DFT results

- O vacancy with added N near the interface of orthorhombic Hf0.5Zr0.5O2(100) on amorphous SiO2, in o-Hf0.5Zr0.5O2, 0.7 Å away from interface 1: r2SCAN (remark: one site in one model; a metastable level in HSE06; the same calculation in HSE06 missed its lab check) (0/-1) charge transition level above the VBM of orthorhombic Hf0.5Zr0.5O2 2.08 eV